DFT results

With HSE06@PBE, we obtain for Li2 Rb2 S1 Se1 [P2<sub>1</sub>/m] ((4+4) SL) a calculated E<sub>g</sub> of 3.41 eV.
Calculations on Mn3Fe3Sn2 [P-6m2] with DFT-LDA (remark: doubtful: it includes the strain energy of another functional's geometry) yield a formation enthalpy of 0.16 eV atom⁻¹.
With DFT (PBE), we obtain for Ge1 Si1 W1 [Pmmn] ((2+2) SL) a compression modulus of 193 GPa.
With r2SCAN meta-GGA, we obtain for ZrTiSi2 [P21/m] a mean interatomic distance between zirconium and its 7 nearest neighbouring atoms of 2.732 Å.
Calculations on a two-dimensional crystal of Sb2 Se2 Sn1 Te2 (180°-twisted bilayer, Te-on-Se stacking) with HSE06@PBE yield a calculated E<sub>g</sub> (direct) of 0.377 eV.
With DFT (PBE), we obtain for S1 Se1 Zn2 [P-4m2] an average volume per atom of 21.8 A^3/atom.
Calculations on a two-dimensional crystal of molybdenum ditelluride (bilayer, 0° twist, Te at the hollow site) with HSE06 hybrid DFT (remark: doubtful) yield a conduction band minimum below the vacuum level of 3.65 eV.
Calculations on Li1 Na1 O6 Ti4 [P-3m1] ((2+2) SL) with DFT (PBE) yield a mass per unit volume of 4.383 g/cm³, a mean nearest-neighbor separation of 2.127 Å, a lattice constant a of 3.033 Å, a lattice parameter c of 30.18 Å, a mean interatomic distance between sodium and its 6 nearest neighbouring atoms of 2.383 Å and a mean interatomic distance between lithium and its 6 nearest neighbouring atoms of 2.189 Å.